Within DFT-PBEsol, tetragonal Na₂CsNbO₄ [I-42m] ((001) biaxial strain, ε = -1%) is found to have an E_strain of 1.126 meV per atom and a half-trace of the in-plane stress tensor (compression negative) of -0.903 GPa. orthorhombic Ti₂HfC₃ [Immm] was studied in DFT-r2SCAN, where its λep equals 0.229 and its conduction-electron mean free path at room temperature equals 18.61 nm. Within HSE06+D3(BJ), Rh3P3I5Br [P31m] is found to have an effective mass of electrons of 0.35 m₀. Within DFT-r2SCAN, orthorhombic Rb₂PdF₂Cl₂ [Pmm2] is found to have a formation enthalpy of -2.00 eV per atom. Within PET-MAD-S 1.6 (machine-learned potential), Cd2Mg3S2Te3 [R3m] (-1% biaxial strain in the (0001) plane) is found to have an E_strain of 1.516 meV per atom and a half-trace of the in-plane stress tensor (compression negative) of -0.809 GPa. hexagonal YAu₅ [P6/mmm] was studied in TM, where its average volume per atom equals 19.9 Å³ per atom. cubic KSrIrH₆ [F-43m] was studied in SevenNet-l3i5 (machine-learned potential), where its lowest ω_opt(Γ) (< 0 if imaginary) equals 94.07 cm^-1. monoclinic Tl₂PbI₄ [C2/m] was studied in MN12-SX, where its calculated smallest valence-to-conduction band gap at the same k-point equals 2.875 eV. tetragonal LaScP [I4/mmm] was studied in DFT-r2SCAN (remark: without LO-TO splitting), where its highest phonon wavenumber at q = 0 (without LO–TO splitting) equals 267 cm^-1. Within r2SCAN+D3(BJ), monoclinic ScSeF [C2/m] is found to have a formation enthalpy of -2.90 eV per atom. Within DFT-HSE06, trigonal InGa₂Al₃P₆ [P3m1] (remark: without LO-TO splitting) is found to have a highest phonon wavenumber at q = 0 (without LO–TO splitting) of 475 cm^-1. Within optB88-vdW, rhombohedral Na₂InRhCl₆ [R3] is found to have a largest single-site spin moment (m_max) of 1.641 μ_B.